Calculated properties

Q: What does r2SCAN meta-GGA give for the V4GaAlN2 (10-10) surface (space group P-6m2, hexagonal) (outermost layer Al (out of V2Al), subsurface 2 V (out of V2Ga) and 2 N)?
A: The WF is 4.0 eV.

Task: estimate the r2SCAN meta-GGA result for the (110) surface of EuF2 (space group Fm-3m) (ending in EuF2 over EuF2).
Answer: WF 1.8 eV

Task: estimate the r2SCAN meta-GGA result for the SrPdAu4 (10-11) surface (space group P-6m2, hexagonal) (outermost layer Au, subsurface Au and SrAu2).
Answer: WF 4.5 eV

Q: What does r2SCAN meta-GGA give for the BiMnO3 (001) surface (space group Pnma, orthorhombic) (outermost layer 2 O, subsurface O)?
A: The WF is 4.4 eV.

Q: What does r2SCAN meta-GGA give for the fluorite-type PtAl2 (110) surface (space group Fm-3m, cubic) (outermost layer PtAl2, subsurface PtAl2)?
A: The WF is 4.6 eV.

Q: What does r2SCAN meta-GGA give for the ScZr2Ru3 (100) surface (space group P4/mmm, tetragonal) (outermost layer half a layer of Ru, subsurface ScZr2)?
A: The WF is 3.9 eV.

Task: estimate the r2SCAN meta-GGA result for the CaMg2Ni9 (10-11) surface (space group R-3m, rhombohedral) (outermost layer Ni, subsurface Mg).
Answer: WF 3.9 eV

Task: estimate the r2SCAN meta-GGA result for the Y2Rh2CuSi3 (001) surface (space group Amm2, orthorhombic) (outermost layer Si, subsurface 2 Rh, Si, Y and Cu).
Answer: WF 4.8 eV